Relaxed structures from a DFT study of these cases:
- a 2-atom Mg cluster on bare rutile TiO2(110)
- a single Mg adatom on bare rutile TiO2(110)
- a 3-atom Mg cluster on bare rutile TiO2(110)
- a 4-atom Mg cluster on bare rutile TiO2(110)
- a 5-atom Mg cluster on bare rutile TiO2(110)
- a 6-atom Mg cluster on bare rutile TiO2(110)

They can include metastable forms and reference structures, such as a clean host or a free molecule. Learned potentials proposed many of the starting structures, and made any amorphous part.

A slab (H12Mg3O78Ti36, net moment 2.3 μB), relaxed in PBEsol with the first 54 atoms held:
129
Lattice="10.9719 0 0 3.3121 10.4601 0 0 0 28.6" pbc="T T F"
H 0.693 0.504 2
H 3.074 2.247 2
H 5.455 3.991 2
H 7.836 5.734 2
H 10.216 7.477 2
H 12.597 9.221 2
H 6.2 1.511 2.433
O 2.484 1.582 2.391
O 4.865 3.325 2.391
H 8.581 3.255 2.433
H 10.962 4.998 2.433
O 7.245 5.068 2.391
H 2.371 6.741 2.433
O 9.626 6.812 2.391
H 4.751 8.485 2.433
O 12.007 8.555 2.391
H 7.132 10.228 2.433
O 3.415 10.298 2.391
O 6.676 0.872 3.001
O 9.057 2.615 3.001
O 11.438 4.358 3.001
O 2.846 6.102 3.001
O 5.227 7.845 3.001
O 7.608 9.588 3.001
Ti 0 0 4.27
Ti 5.486 0 4.27
O 9.032 0.152 4.27
O 4.321 1.591 4.27
Ti 2.381 1.743 4.27
Ti 7.867 1.743 4.27
O 11.413 1.895 4.27
O 6.701 3.335 4.27
Ti 4.761 3.487 4.27
Ti 10.247 3.487 4.27
O 2.821 3.639 4.27
O 9.082 5.078 4.27
Ti 1.656 5.23 4.27
Ti 7.142 5.23 4.27
O 5.202 5.382 4.27
O 11.463 6.822 4.27
Ti 4.037 6.973 4.27
Ti 9.523 6.973 4.27
O 7.583 7.125 4.27
O 2.871 8.565 4.27
Ti 6.417 8.717 4.27
Ti 11.903 8.717 4.27
O 9.964 8.869 4.27
O 5.252 10.308 4.27
O 6.676 0.872 5.538
O 9.057 2.615 5.538
O 11.438 4.358 5.538
O 2.846 6.102 5.538
O 5.227 7.845 5.538
O 7.608 9.588 5.538
O 2.404 1.725 6.315
O 4.786 3.478 6.319
O 7.153 5.22 6.321
O 9.536 6.957 6.312
O 11.926 8.706 6.308
O 3.343 10.442 6.315
Ti 1.22 0.861 7.471
O 11.022 2.445 7.549
Ti 3.603 2.595 7.47
Ti 9.074 2.59 7.502
Ti 5.973 4.343 7.485
Ti 8.353 6.084 7.472
Ti 5.26 7.836 7.516
Ti 10.724 7.837 7.457
Ti 13.121 9.57 7.462
O 8.642 0.7 7.551
Ti 6.683 0.854 7.589
O 4.744 1.024 7.588
O 7.134 2.778 7.575
O 2.423 4.186 7.553
Ti 11.462 4.352 7.552
O 9.5 4.51 7.575
O 4.798 5.926 7.578
Ti 2.85 6.081 7.568
O 11.881 6.253 7.564
O 7.187 7.676 7.562
O 3.293 7.993 7.59
O 9.576 9.423 7.577
O 5.673 9.737 7.597
Ti 7.626 9.574 7.739
O 11.922 8.693 8.838
O 0.009 0.006 8.862
O 2.395 1.746 8.864
O 4.761 3.472 8.867
O 7.15 5.244 8.866
O 9.532 6.977 8.861
O 6.694 0.897 9.582
O 9.095 2.582 9.554
O 11.459 4.358 9.576
O 2.82 6.033 9.626
O 5.295 7.812 9.561
O 7.65 9.574 9.628
Ti 2.464 1.716 10.648
Ti 4.159 6.868 10.634
Ti 9.536 6.987 10.65
Ti 11.897 8.643 10.611
Ti 3.352 10.452 10.639
Ti 4.737 3.441 10.659
Ti 10.228 3.623 10.678
Ti 7.142 5.284 10.651
Ti 7.782 1.859 10.804
O 9.079 0.043 11.037
O 6.699 3.391 11.023
O 9.059 5.076 10.98
O 5.232 5.332 11.008
O 11.435 6.797 11.049
O 2.882 8.559 11.016
O 10.021 8.829 11.031
O 5.255 10.312 11.005
O 4.359 1.594 11.07
O 11.488 1.836 11.125
O 2.859 3.602 11.095
O 7.611 7.081 11.084
Ti 6.433 8.722 11.108
Ti 8.84 10.428 11.079
Ti 1.717 5.242 11.19
O 5.121 7.85 12.125
O 6.856 0.818 12.154
O 9.118 2.439 12.167
O 11.41 4.208 12.175
O 2.835 6.231 12.221
O 7.64 9.581 12.17
Mg 3.326 8.076 12.919
Mg 8.691 0.55 12.974
Mg 10.926 2.442 12.953

A slab (H12Mg3O78Ti36, net moment 2.4 μB), relaxed in rev-vdW-DF2 with the first 54 atoms held:
129
Lattice="10.9719 0 0 3.3121 10.4601 0 0 0 28.6" pbc="T T F"
H 0.693 0.504 2
H 3.074 2.247 2
H 5.455 3.991 2
H 7.836 5.734 2
H 10.216 7.477 2
H 12.597 9.221 2
H 6.2 1.511 2.433
O 2.484 1.582 2.391
O 4.865 3.325 2.391
H 8.581 3.255 2.433
H 10.962 4.998 2.433
O 7.245 5.068 2.391
H 2.371 6.741 2.433
O 9.626 6.812 2.391
H 4.751 8.485 2.433
O 12.007 8.555 2.391
H 7.132 10.228 2.433
O 3.415 10.298 2.391
O 6.676 0.872 3.001
O 9.057 2.615 3.001
O 11.438 4.358 3.001
O 2.846 6.102 3.001
O 5.227 7.845 3.001
O 7.608 9.588 3.001
Ti 0 0 4.27
Ti 5.486 0 4.27
O 9.032 0.152 4.27
O 4.321 1.591 4.27
Ti 2.381 1.743 4.27
Ti 7.867 1.743 4.27
O 11.413 1.895 4.27
O 6.701 3.335 4.27
Ti 4.761 3.487 4.27
Ti 10.247 3.487 4.27
O 2.821 3.639 4.27
O 9.082 5.078 4.27
Ti 1.656 5.23 4.27
Ti 7.142 5.23 4.27
O 5.202 5.382 4.27
O 11.463 6.822 4.27
Ti 4.037 6.973 4.27
Ti 9.523 6.973 4.27
O 7.583 7.125 4.27
O 2.871 8.565 4.27
Ti 6.417 8.717 4.27
Ti 11.903 8.717 4.27
O 9.964 8.869 4.27
O 5.252 10.308 4.27
O 6.676 0.872 5.538
O 9.057 2.615 5.538
O 11.438 4.358 5.538
O 2.846 6.102 5.538
O 5.227 7.845 5.538
O 7.608 9.588 5.538
O 2.408 1.723 6.326
O 4.79 3.474 6.33
O 7.155 5.218 6.332
O 9.537 6.954 6.323
O 11.925 8.702 6.319
O 3.346 10.439 6.325
Ti 1.216 0.87 7.491
Ti 3.599 2.603 7.494
Ti 9.069 2.596 7.516
Ti 5.966 4.353 7.508
Ti 8.346 6.092 7.496
Ti 5.255 7.846 7.532
Ti 10.719 7.841 7.482
Ti 13.114 9.579 7.481
O 8.644 0.696 7.568
Ti 6.68 0.858 7.62
O 4.745 1.02 7.619
O 11.024 2.44 7.564
O 7.134 2.773 7.601
O 2.428 4.183 7.573
Ti 11.459 4.354 7.578
O 9.502 4.507 7.598
O 4.802 5.924 7.597
Ti 2.85 6.085 7.595
O 11.882 6.251 7.59
O 7.19 7.673 7.589
O 3.296 7.992 7.611
O 9.576 9.418 7.603
O 5.676 9.736 7.625
Ti 7.625 9.575 7.796
O 0.006 0.007 8.896
O 2.391 1.747 8.898
O 4.764 3.473 8.902
O 7.152 5.24 8.902
O 9.532 6.975 8.897
O 11.926 8.695 8.874
O 6.707 0.883 9.627
O 9.105 2.569 9.591
O 11.464 4.338 9.614
O 5.29 7.811 9.605
O 2.826 6.04 9.666
O 7.653 9.567 9.682
Ti 2.462 1.718 10.692
Ti 4.745 3.443 10.703
Ti 10.24 3.6 10.73
Ti 7.148 5.272 10.698
Ti 4.155 6.877 10.685
Ti 9.539 6.978 10.694
Ti 11.898 8.644 10.656
Ti 3.354 10.451 10.68
Ti 7.802 1.84 10.856
O 9.066 5.065 11.029
O 9.08 0.049 11.109
O 4.361 1.59 11.119
O 6.708 3.379 11.069
O 2.863 3.605 11.147
O 5.235 5.334 11.062
O 11.443 6.792 11.092
O 7.611 7.078 11.135
O 2.886 8.558 11.087
O 10.02 8.826 11.086
O 5.257 10.31 11.054
O 11.483 1.839 11.193
Ti 6.435 8.716 11.183
Ti 8.843 10.428 11.152
Ti 1.719 5.238 11.261
O 6.852 0.817 12.23
O 9.122 2.439 12.235
O 5.126 7.851 12.206
O 11.414 4.216 12.25
O 2.835 6.223 12.302
O 7.641 9.581 12.255
Mg 10.931 2.455 13.048
Mg 3.325 8.062 13.01
Mg 8.686 0.553 13.071

A slab (H12Mg3O78Ti36, net moment 0.4 μB), relaxed in PBEsol with the first 54 atoms held:
129
Lattice="10.9719 0 0 3.3121 10.4601 0 0 0 28.6" pbc="T T F"
H 0.693 0.504 2
H 3.074 2.247 2
H 5.455 3.991 2
H 7.836 5.734 2
H 10.216 7.477 2
H 12.597 9.221 2
H 6.2 1.511 2.433
O 2.484 1.582 2.391
O 4.865 3.325 2.391
H 8.581 3.255 2.433
H 10.962 4.998 2.433
O 7.245 5.068 2.391
H 2.371 6.741 2.433
O 9.626 6.812 2.391
H 4.751 8.485 2.433
O 12.007 8.555 2.391
H 7.132 10.228 2.433
O 3.415 10.298 2.391
O 6.676 0.872 3.001
O 9.057 2.615 3.001
O 11.438 4.358 3.001
O 2.846 6.102 3.001
O 5.227 7.845 3.001
O 7.608 9.588 3.001
Ti 0 0 4.27
Ti 5.486 0 4.27
O 9.032 0.152 4.27
O 4.321 1.591 4.27
Ti 2.381 1.743 4.27
Ti 7.867 1.743 4.27
O 11.413 1.895 4.27
O 6.701 3.335 4.27
Ti 4.761 3.487 4.27
Ti 10.247 3.487 4.27
O 2.821 3.639 4.27
O 9.082 5.078 4.27
Ti 1.656 5.23 4.27
Ti 7.142 5.23 4.27
O 5.202 5.382 4.27
O 11.463 6.822 4.27
Ti 4.037 6.973 4.27
Ti 9.523 6.973 4.27
O 7.583 7.125 4.27
O 2.871 8.565 4.27
Ti 6.417 8.717 4.27
Ti 11.903 8.717 4.27
O 9.964 8.869 4.27
O 5.252 10.308 4.27
O 6.676 0.872 5.538
O 9.057 2.615 5.538
O 11.438 4.358 5.538
O 2.846 6.102 5.538
O 5.227 7.845 5.538
O 7.608 9.588 5.538
O 2.407 1.73 6.316
O 4.788 3.47 6.32
O 7.162 5.218 6.32
O 9.537 6.965 6.319
O 11.917 8.706 6.316
O 3.333 10.448 6.314
Ti 1.203 0.874 7.47
Ti 3.605 2.588 7.47
Ti 9.048 2.595 7.527
O 2.427 4.182 7.545
Ti 5.961 4.364 7.477
Ti 8.358 6.083 7.476
Ti 5.261 7.848 7.526
Ti 10.715 7.857 7.471
Ti 13.117 9.572 7.469
O 8.649 0.706 7.556
O 4.746 1.029 7.601
O 11.029 2.444 7.562
O 7.13 2.775 7.578
Ti 11.463 4.358 7.573
O 9.506 4.515 7.564
O 4.807 5.926 7.551
Ti 2.847 6.082 7.572
O 11.886 6.259 7.558
O 7.183 7.665 7.563
O 3.284 7.997 7.575
O 9.568 9.412 7.589
O 5.665 9.735 7.57
Ti 6.694 0.862 7.718
Ti 7.619 9.578 7.718
O 2.408 1.726 8.862
O 4.771 3.503 8.87
O 7.157 5.224 8.878
O 9.54 6.945 8.869
O 11.904 8.723 8.861
O 3.325 10.454 8.853
O 9.07 2.597 9.536
O 5.253 7.834 9.536
O 6.718 0.863 9.59
O 11.482 4.377 9.562
O 2.839 6.053 9.562
O 7.604 9.567 9.59
Ti 2.442 1.701 10.645
Ti 10.344 3.357 10.635
Ti 3.975 7.076 10.631
Ti 11.877 8.737 10.644
Ti 3.328 10.449 10.635
Ti 4.768 3.462 10.653
Ti 7.159 5.22 10.662
Ti 9.55 6.975 10.652
O 11.468 1.854 10.938
O 2.85 8.581 10.93
O 9.096 0.112 11.042
O 4.338 1.61 11.001
O 6.692 3.365 11.023
O 2.857 3.572 11.047
O 11.464 6.862 11.037
O 7.625 7.071 11.03
O 9.982 8.823 11.01
O 5.223 10.324 11.035
Ti 8.815 10.447 11.049
Ti 7.884 1.745 11.073
O 9.077 5.101 11.121
Ti 1.671 5.22 11.137
O 5.241 5.336 11.125
Ti 6.432 8.692 11.073
O 6.707 0.866 12.133
O 9.131 2.679 12.088
O 11.375 4.358 12.145
O 2.942 6.082 12.144
O 5.184 7.759 12.088
O 7.61 9.571 12.133
Mg 9.598 4.358 13.034
Mg 4.717 6.081 13.035
Mg 7.159 5.222 14.474

A slab (H12Mg3O78Ti36, net moment 0.5 μB), relaxed in rev-vdW-DF2 with the first 54 atoms held:
129
Lattice="10.9719 0 0 3.3121 10.4601 0 0 0 28.6" pbc="T T F"
H 0.693 0.504 2
H 3.074 2.247 2
H 5.455 3.991 2
H 7.836 5.734 2
H 10.216 7.477 2
H 12.597 9.221 2
H 6.2 1.511 2.433
O 2.484 1.582 2.391
O 4.865 3.325 2.391
H 8.581 3.255 2.433
H 10.962 4.998 2.433
O 7.245 5.068 2.391
H 2.371 6.741 2.433
O 9.626 6.812 2.391
H 4.751 8.485 2.433
O 12.007 8.555 2.391
H 7.132 10.228 2.433
O 3.415 10.298 2.391
O 6.676 0.872 3.001
O 9.057 2.615 3.001
O 11.438 4.358 3.001
O 2.846 6.102 3.001
O 5.227 7.845 3.001
O 7.608 9.588 3.001
Ti 0 0 4.27
Ti 5.486 0 4.27
O 9.032 0.152 4.27
O 4.321 1.591 4.27
Ti 2.381 1.743 4.27
Ti 7.867 1.743 4.27
O 11.413 1.895 4.27
O 6.701 3.335 4.27
Ti 4.761 3.487 4.27
Ti 10.247 3.487 4.27
O 2.821 3.639 4.27
O 9.082 5.078 4.27
Ti 1.656 5.23 4.27
Ti 7.142 5.23 4.27
O 5.202 5.382 4.27
O 11.463 6.822 4.27
Ti 4.037 6.973 4.27
Ti 9.523 6.973 4.27
O 7.583 7.125 4.27
O 2.871 8.565 4.27
Ti 6.417 8.717 4.27
Ti 11.903 8.717 4.27
O 9.964 8.869 4.27
O 5.252 10.308 4.27
O 6.676 0.872 5.538
O 9.057 2.615 5.538
O 11.438 4.358 5.538
O 2.846 6.102 5.538
O 5.227 7.845 5.538
O 7.608 9.588 5.538
O 2.406 1.729 6.328
O 4.786 3.47 6.33
O 7.161 5.219 6.33
O 9.537 6.968 6.33
O 11.917 8.708 6.328
O 3.332 10.449 6.326
Ti 1.205 0.87 7.494
Ti 3.604 2.587 7.493
Ti 9.052 2.596 7.538
Ti 5.964 4.357 7.496
Ti 8.356 6.088 7.496
Ti 5.259 7.846 7.538
Ti 10.718 7.856 7.493
Ti 13.116 9.573 7.494
O 8.647 0.706 7.584
O 4.746 1.029 7.631
O 11.025 2.445 7.583
O 7.127 2.775 7.602
O 2.426 4.181 7.566
Ti 11.46 4.36 7.599
O 9.503 4.515 7.582
O 4.809 5.928 7.569
Ti 2.85 6.081 7.599
O 11.886 6.262 7.58
O 7.184 7.667 7.588
O 3.286 7.998 7.596
O 9.566 9.413 7.619
O 5.665 9.737 7.597
Ti 6.693 0.86 7.771
Ti 7.619 9.58 7.77
O 2.405 1.73 8.896
O 4.77 3.507 8.903
O 7.156 5.225 8.91
O 9.539 6.943 8.903
O 11.906 8.722 8.895
O 3.325 10.455 8.889
O 6.713 0.861 9.644
O 9.064 2.604 9.58
O 11.47 4.38 9.602
O 2.849 6.053 9.602
O 5.256 7.828 9.579
O 7.607 9.57 9.644
Ti 2.433 1.714 10.689
Ti 10.326 3.374 10.676
Ti 4.767 3.462 10.694
Ti 7.158 5.221 10.701
Ti 9.547 6.978 10.695
Ti 3.99 7.064 10.675
Ti 11.883 8.729 10.689
Ti 3.328 10.451 10.683
O 11.459 1.862 10.99
O 2.858 8.576 10.982
O 9.092 0.114 11.093
O 4.335 1.611 11.06
Ti 7.887 1.744 11.145
O 6.693 3.365 11.073
O 2.85 3.583 11.096
O 11.468 6.855 11.085
O 7.624 7.073 11.08
Ti 6.428 8.697 11.145
O 9.983 8.825 11.069
O 5.224 10.324 11.085
Ti 8.814 10.449 11.127
O 9.079 5.095 11.185
Ti 1.671 5.221 11.217
O 5.239 5.343 11.19
O 6.704 0.871 12.221
O 9.127 2.676 12.168
O 11.38 4.36 12.232
O 2.934 6.082 12.231
O 5.187 7.765 12.167
O 7.61 9.569 12.221
Mg 9.603 4.351 13.116
Mg 4.71 6.09 13.116
Mg 7.158 5.223 14.595

A slab (H12Mg4O78Ti36, net moment 5.1 μB), relaxed in r2SCAN+rVV10 with the first 54 atoms held:
130
Lattice="10.9719 0 0 3.3121 10.4601 0 0 0 28.6" pbc="T T F"
H 0.693 0.504 2
H 3.074 2.247 2
H 5.455 3.991 2
H 7.836 5.734 2
H 10.216 7.477 2
H 12.597 9.221 2
H 6.2 1.511 2.433
O 2.484 1.582 2.391
O 4.865 3.325 2.391
H 8.581 3.255 2.433
H 10.962 4.998 2.433
O 7.245 5.068 2.391
H 2.371 6.741 2.433
O 9.626 6.812 2.391
H 4.751 8.485 2.433
O 12.007 8.555 2.391
H 7.132 10.228 2.433
O 3.415 10.298 2.391
O 6.676 0.872 3.001
O 9.057 2.615 3.001
O 11.438 4.358 3.001
O 2.846 6.102 3.001
O 5.227 7.845 3.001
O 7.608 9.588 3.001
Ti 0 0 4.27
Ti 5.486 0 4.27
O 9.032 0.152 4.27
O 4.321 1.591 4.27
Ti 2.381 1.743 4.27
Ti 7.867 1.743 4.27
O 11.413 1.895 4.27
O 6.701 3.335 4.27
Ti 4.761 3.487 4.27
Ti 10.247 3.487 4.27
O 2.821 3.639 4.27
O 9.082 5.078 4.27
Ti 1.656 5.23 4.27
Ti 7.142 5.23 4.27
O 5.202 5.382 4.27
O 11.463 6.822 4.27
Ti 4.037 6.973 4.27
Ti 9.523 6.973 4.27
O 7.583 7.125 4.27
O 2.871 8.565 4.27
Ti 6.417 8.717 4.27
Ti 11.903 8.717 4.27
O 9.964 8.869 4.27
O 5.252 10.308 4.27
O 6.676 0.872 5.538
O 9.057 2.615 5.538
O 11.438 4.358 5.538
O 2.846 6.102 5.538
O 5.227 7.845 5.538
O 7.608 9.588 5.538
O 2.399 1.733 6.317
O 4.763 3.463 6.308
O 7.157 5.215 6.298
O 9.538 6.959 6.304
O 11.932 8.713 6.308
O 3.336 10.453 6.315
Ti 10.736 7.843 7.441
Ti 1.212 0.868 7.481
Ti 6.697 0.873 7.529
Ti 3.585 2.606 7.497
Ti 5.953 4.34 7.465
Ti 11.446 4.35 7.5
Ti 2.87 6.099 7.526
Ti 8.329 6.08 7.458
Ti 7.62 9.577 7.499
Ti 13.127 9.594 7.484
O 8.636 0.705 7.571
O 4.741 1.017 7.583
O 11.014 2.45 7.578
Ti 9.066 2.603 7.624
O 7.129 2.767 7.565
O 2.418 4.189 7.572
O 9.504 4.508 7.592
O 4.807 5.938 7.552
O 11.887 6.254 7.577
O 7.185 7.676 7.58
Ti 5.235 7.834 7.621
O 3.297 7.997 7.581
O 9.568 9.421 7.565
O 5.678 9.737 7.589
O 7.137 5.213 8.83
O 9.535 6.967 8.846
O 11.918 8.713 8.85
O 0.02 0 8.876
O 2.381 1.729 8.873
O 4.774 3.481 8.854
O 6.7 0.916 9.583
O 11.46 4.343 9.601
O 2.922 6.08 9.582
O 7.624 9.583 9.6
O 9.08 2.585 9.679
O 5.228 7.845 9.678
Ti 7.054 5.145 10.619
Ti 9.509 6.943 10.601
Ti 11.967 8.742 10.621
Ti 0.044 0.012 10.676
Ti 5.523 0.173 10.709
Ti 2.365 1.712 10.671
Ti 4.802 3.497 10.663
Ti 1.855 5.188 10.704
Ti 10.372 3.44 10.833
Ti 6.431 8.821 10.828
O 4.297 1.58 11.017
O 2.823 3.593 11.021
O 9.037 5.088 11.005
O 11.456 6.851 10.995
O 7.6 7.052 11.007
O 2.867 8.571 11.047
O 10.013 8.823 10.999
O 9.057 0.116 11.052
O 11.442 1.893 11.117
O 6.678 3.29 11.091
O 5.174 5.346 11.097
O 5.28 10.309 11.109
Ti 7.957 1.772 11.164
Ti 4.113 7.023 11.166
O 6.672 0.688 12.166
O 2.689 6.126 12.165
O 9.035 2.75 12.263
O 11.201 4.533 12.29
O 5.37 7.759 12.263
O 7.726 9.288 12.286
Mg 11.815 6.349 12.922
Mg 9.643 9.319 12.924
Mg 9.268 4.617 12.978
Mg 7.22 7.42 12.978

A slab (H12Mg4O78Ti36, net moment 2.5 μB), relaxed in r2SCAN+rVV10 with the first 54 atoms held:
130
Lattice="10.9719 0 0 3.3121 10.4601 0 0 0 28.6" pbc="T T F"
H 0.693 0.504 2
H 3.074 2.247 2
H 5.455 3.991 2
H 7.836 5.734 2
H 10.216 7.477 2
H 12.597 9.221 2
H 6.2 1.511 2.433
O 2.484 1.582 2.391
O 4.865 3.325 2.391
H 8.581 3.255 2.433
H 10.962 4.998 2.433
O 7.245 5.068 2.391
H 2.371 6.741 2.433
O 9.626 6.812 2.391
H 4.751 8.485 2.433
O 12.007 8.555 2.391
H 7.132 10.228 2.433
O 3.415 10.298 2.391
O 6.676 0.872 3.001
O 9.057 2.615 3.001
O 11.438 4.358 3.001
O 2.846 6.102 3.001
O 5.227 7.845 3.001
O 7.608 9.588 3.001
Ti 0 0 4.27
Ti 5.486 0 4.27
O 9.032 0.152 4.27
O 4.321 1.591 4.27
Ti 2.381 1.743 4.27
Ti 7.867 1.743 4.27
O 11.413 1.895 4.27
O 6.701 3.335 4.27
Ti 4.761 3.487 4.27
Ti 10.247 3.487 4.27
O 2.821 3.639 4.27
O 9.082 5.078 4.27
Ti 1.656 5.23 4.27
Ti 7.142 5.23 4.27
O 5.202 5.382 4.27
O 11.463 6.822 4.27
Ti 4.037 6.973 4.27
Ti 9.523 6.973 4.27
O 7.583 7.125 4.27
O 2.871 8.565 4.27
Ti 6.417 8.717 4.27
Ti 11.903 8.717 4.27
O 9.964 8.869 4.27
O 5.252 10.308 4.27
O 6.676 0.872 5.538
O 9.057 2.615 5.538
O 11.438 4.358 5.538
O 2.846 6.102 5.538
O 5.227 7.845 5.538
O 7.608 9.588 5.538
O 2.393 1.737 6.308
O 4.781 3.475 6.31
O 7.163 5.226 6.31
O 9.541 6.972 6.315
O 11.913 8.722 6.323
O 3.314 10.453 6.316
Ti 1.198 0.873 7.479
Ti 6.702 0.88 7.515
Ti 3.58 2.603 7.472
Ti 11.436 4.345 7.547
Ti 5.972 4.362 7.465
Ti 2.848 6.1 7.494
Ti 8.352 6.095 7.482
Ti 10.722 7.843 7.481
Ti 13.115 9.588 7.485
O 8.63 0.705 7.593
O 4.734 1.022 7.575
O 11.013 2.45 7.573
O 7.125 2.771 7.572
O 2.434 4.196 7.561
O 9.511 4.521 7.579
O 4.802 5.93 7.562
O 11.883 6.26 7.552
O 7.181 7.676 7.558
Ti 5.241 7.847 7.592
O 3.288 8.003 7.553
O 9.562 9.424 7.578
Ti 7.606 9.575 7.557
O 5.667 9.742 7.554
Ti 9.068 2.615 7.749
O 2.378 1.731 8.843
O 4.793 3.469 8.842
O 7.171 5.226 8.85
O 9.537 6.981 8.866
O 11.922 8.691 8.886
O 3.325 10.449 8.865
O 6.688 0.904 9.547
O 2.838 6.135 9.537
O 9.082 2.649 9.633
O 11.463 4.353 9.565
O 5.221 7.841 9.58
O 7.558 9.556 9.591
Ti 5.436 0.104 10.616
Ti 4.835 3.435 10.621
Ti 0.021 0.069 10.671
Ti 2.324 1.693 10.651
Ti 1.75 5.061 10.711
Ti 7.217 5.251 10.657
Ti 4.153 6.858 10.737
Ti 9.463 6.973 10.665
Ti 11.906 8.747 10.669
O 5.213 5.324 10.946
O 9.022 0.131 11.007
O 4.306 1.615 10.954
O 6.68 3.354 11.031
O 2.9 3.609 10.961
Ti 7.863 1.736 11.109
O 11.426 1.908 11.098
Ti 10.226 3.497 11.103
O 9.104 5.122 11.103
O 7.572 7.113 11.085
O 9.974 8.889 11.1
O 5.229 10.314 11.104
O 11.42 6.908 11.17
O 2.817 8.632 11.191
Ti 6.436 8.745 11.162
O 6.616 0.818 12.111
O 11.523 4.473 12.137
O 2.814 6.176 12.141
O 9.056 2.623 12.187
O 5.122 7.82 12.171
O 7.678 9.587 12.182
Mg 11.969 6.176 12.983
Mg 9.461 9.597 13.043
Mg 3.36 7.9 13.055
Mg 11.744 8.689 14.641

A slab (H12Mg4O78Ti36, net moment 2.3 μB), relaxed in PBEsol with the first 54 atoms held:
130
Lattice="10.9719 0 0 3.3121 10.4601 0 0 0 28.6" pbc="T T F"
H 0.693 0.504 2
H 3.074 2.247 2
H 5.455 3.991 2
H 7.836 5.734 2
H 10.216 7.477 2
H 12.597 9.221 2
H 6.2 1.511 2.433
O 2.484 1.582 2.391
O 4.865 3.325 2.391
H 8.581 3.255 2.433
H 10.962 4.998 2.433
O 7.245 5.068 2.391
H 2.371 6.741 2.433
O 9.626 6.812 2.391
H 4.751 8.485 2.433
O 12.007 8.555 2.391
H 7.132 10.228 2.433
O 3.415 10.298 2.391
O 6.676 0.872 3.001
O 9.057 2.615 3.001
O 11.438 4.358 3.001
O 2.846 6.102 3.001
O 5.227 7.845 3.001
O 7.608 9.588 3.001
Ti 0 0 4.27
Ti 5.486 0 4.27
O 9.032 0.152 4.27
O 4.321 1.591 4.27
Ti 2.381 1.743 4.27
Ti 7.867 1.743 4.27
O 11.413 1.895 4.27
O 6.701 3.335 4.27
Ti 4.761 3.487 4.27
Ti 10.247 3.487 4.27
O 2.821 3.639 4.27
O 9.082 5.078 4.27
Ti 1.656 5.23 4.27
Ti 7.142 5.23 4.27
O 5.202 5.382 4.27
O 11.463 6.822 4.27
Ti 4.037 6.973 4.27
Ti 9.523 6.973 4.27
O 7.583 7.125 4.27
O 2.871 8.565 4.27
Ti 6.417 8.717 4.27
Ti 11.903 8.717 4.27
O 9.964 8.869 4.27
O 5.252 10.308 4.27
O 6.676 0.872 5.538
O 9.057 2.615 5.538
O 11.438 4.358 5.538
O 2.846 6.102 5.538
O 5.227 7.845 5.538
O 7.608 9.588 5.538
O 2.397 1.73 6.328
O 4.765 3.464 6.32
O 7.15 5.209 6.301
O 9.543 6.962 6.301
O 11.935 8.714 6.308
O 3.338 10.454 6.326
Ti 8.338 6.086 7.443
Ti 1.205 0.863 7.486
Ti 6.7 0.878 7.5
Ti 3.585 2.606 7.49
Ti 5.964 4.349 7.476
Ti 11.442 4.346 7.509
Ti 2.873 6.101 7.499
Ti 10.74 7.848 7.461
Ti 7.613 9.575 7.509
Ti 13.115 9.584 7.489
O 8.636 0.705 7.569
O 4.741 1.02 7.583
O 11.017 2.449 7.583
O 7.129 2.769 7.567
O 2.421 4.188 7.571
O 9.505 4.508 7.59
O 4.809 5.936 7.555
O 11.889 6.253 7.582
O 7.185 7.676 7.578
O 3.298 7.997 7.58
O 9.568 9.422 7.57
O 5.678 9.739 7.594
Ti 9.069 2.602 7.708
Ti 5.237 7.834 7.706
O 7.136 5.211 8.832
O 9.525 6.96 8.812
O 11.926 8.717 8.85
O 2.385 1.732 8.882
O 4.771 3.478 8.87
O 3.33 10.458 8.887
O 6.722 0.935 9.555
O 11.458 4.321 9.609
O 2.946 6.095 9.554
O 7.601 9.588 9.608
O 9.079 2.578 9.662
O 5.222 7.845 9.662
Ti 7.066 5.153 10.633
Ti 9.51 6.944 10.572
Ti 11.972 8.747 10.649
Ti 0.027 0 10.682
Ti 5.577 0.152 10.668
Ti 2.397 1.735 10.672
Ti 4.762 3.466 10.664
Ti 1.85 5.244 10.667
Ti 10.409 3.471 10.927
O 11.453 6.828 10.912
Ti 6.471 8.848 10.925
O 9.987 8.829 10.914
O 4.306 1.568 11.026
O 2.816 3.604 11.03
O 9.034 5.086 10.952
O 7.597 7.049 10.955
O 9.08 0.135 11.058
Ti 7.962 1.783 11.133
O 11.451 1.876 11.113
O 6.666 3.305 11.057
O 5.185 5.33 11.062
Ti 4.125 7.024 11.133
O 2.891 8.588 11.053
O 5.265 10.323 11.107
O 6.683 0.668 12.125
O 2.674 6.143 12.124
O 9.012 2.768 12.248
O 5.38 7.731 12.248
O 11.141 4.549 12.309
O 7.721 9.224 12.307
Mg 11.768 6.453 12.905
Mg 9.724 9.244 12.907
Mg 9.109 4.672 12.986
Mg 7.223 7.248 12.987
